Computed values

- InScY$_{2}$N (P4/mmm): AM05 elastic constant C$_{33}$ 188.9 GPa, elastic constant C$_{44}$ 79.69 GPa, isotropic Poisson ratio (VRH) 0.200, longitudinal wave velocity of the polycrystalline aggregate 5.843 km/s, polycrystalline shear wave velocity 3.580 km/s, Debye temperature derived from elastic moduli 431.1 K